First-principles data

formula & space group & method & remark & ΔH$_{f}$ [eV per atom] \\
\hline
Mg$_{2}$Fe$_{3}$Ga intermetallic & R$\bar{3}$m & BLYP & doubtful: it includes the strain energy of another functional's geometry & 0.00 \\